DFT results

1. Ni2CoFe2Mn (space group No. 10), +1.6% [010] uniaxial strain: PBE unit-cell parameter a 4.141 angstrom, b-axis length 2.806 angstrom, lattice parameter c 6.209 angstrom, D_calc 8.087 g/cm^3, average nearest-neighbor distance ⟨d_NN⟩ 2.459 angstrom, minimum first-shell distance around Co 2.486 angstrom
2. Cr4ZrPb5O15 (space group No. 35): PBE+U unit-cell parameter a 5.585 angstrom, b-axis length 27.90 angstrom, lattice parameter c 4.238 angstrom
3. HfTiB4 (space group P6/mmm), +3.6% uniaxial strain along [0001]: r2SCAN unit-cell parameter a 3.066 angstrom, lattice parameter c 6.950 angstrom, D_calc 7.910 g/cm^3, average nearest-neighbor distance ⟨d_NN⟩ 2.007 angstrom, minimum first-shell distance around B 1.770 angstrom, first-shell B bond distance (max.) 1.770 angstrom
4. VTiHf2N4 (space group No. 99), at a pressure of 4 GPa: r2SCAN unit-cell parameter a 3.084 angstrom, lattice parameter c 8.727 angstrom, D_calc 10.24 g/cm^3, average nearest-neighbor distance ⟨d_NN⟩ 2.071 angstrom, minimum first-shell distance around Hf 2.071 angstrom, first-shell Hf bond distance (max.) 2.354 angstrom
5. Ge5SiN8 (space group F-43m): r2SCAN unit-cell parameter a 8.143 angstrom, D_calc 6.191 g/cm^3, average nearest-neighbor distance ⟨d_NN⟩ 1.881 angstrom
6. W6ZnSiSe6 (space group P-6), +2.25% uniaxial strain along [0001]: PBE unit-cell parameter a 8.231 angstrom, lattice parameter c 4.699 angstrom, D_calc 10.06 g/cm^3, average nearest-neighbor distance ⟨d_NN⟩ 2.659 angstrom, minimum first-shell distance around W 2.587 angstrom, first-shell W bond distance (max.) 2.827 angstrom
7. α-lithium aluminate, at a pressure of 6 GPa: PBE unit-cell parameter a 2.796 angstrom, lattice parameter c 14.06 angstrom, D_calc 3.450 g/cm^3, average nearest-neighbor distance ⟨d_NN⟩ 1.955 angstrom, minimum first-shell distance around Al 1.913 angstrom, first-shell Al bond distance (max.) 1.913 angstrom; vs lab value: LiAlO2 (α, R-3m) at ambient pressure: a = 2.799, c = 14.18 Å, density = 3.4 g/cm³ (theoretical density)
8. CuZr (space group Cm), -3% biaxial strain in the (010) plane: PBE unit-cell parameter a 6.344 angstrom, b-axis length 8.534 angstrom, lattice parameter c 5.198 angstrom, D_calc 7.532 g/cm^3, average nearest-neighbor distance ⟨d_NN⟩ 2.656 angstrom, minimum first-shell distance around Cu 2.594 angstrom; vs lab value: unstrained CuZr (amorphous, metallic glass): density = 7.33 g/cm³
9. Zn6CdMgO8 (space group No. 8): PBEsol unit-cell parameter a 10.54 angstrom, b-axis length 6.554 angstrom, lattice parameter c 7.735 angstrom, D_calc 5.558 g/cm^3, average nearest-neighbor distance ⟨d_NN⟩ 1.977 angstrom, angle between the a and c axes of the conventional cell 132.7 deg
10. Bi3GdSr (space group No. 52): PBE+U unit-cell parameter a 15.80 angstrom, b-axis length 6.622 angstrom, lattice parameter c 6.456 angstrom
11. TiSnC2 (space group No. 166), at a pressure of 1.5 GPa: PBEsol unit-cell parameter a 3.207 angstrom, lattice parameter c 15.51 angstrom, D_calc 6.873 g/cm^3, average nearest-neighbor distance ⟨d_NN⟩ 2.233 angstrom, minimum first-shell distance around C 2.206 angstrom, first-shell C bond distance (max.) 2.313 angstrom
12. Ni3Mo2P (space group No. 194): PBEsol unit-cell parameter a 4.697 angstrom, lattice parameter c 7.317 angstrom, D_calc 9.477 g/cm^3, average nearest-neighbor distance ⟨d_NN⟩ 2.410 angstrom, minimum first-shell distance around P 2.284 angstrom, first-shell P bond distance (max.) 2.284 angstrom; vs lab value: a = 4.688, c = 7.601 Å (MgZn2 type, X-ray diffraction), density = 9.15 g/cm³ (MgZn2 type, X-ray density, X-ray diffraction)